First-principles data

- slab model of the orthorhombic Pca21 ZrO2 (001) surface (free-standing, 6 cation layers), polar axis c, 1×2 cell, with 2 × (OH⁻ added on the positive face and H⁺ added on the negative face), doped with 1 Nb for Zr and 1 N for O per 53 Å² cell, dopants in the outermost cation layer at the polarization's positive face: r2SCAN+rVV10 (remark: not checked against measurements; includes a lasting rearrangement of the host) average effective coordination number of Nb 4.4, average length of the bonds formed by niobium 1.940 Å, average net Bader charge per Nb atom 2.74 e, mean number of cations bound to NH2 2, mean bond length of NH2 2.27 Å, mean Bader charge of NH2 -0.56 e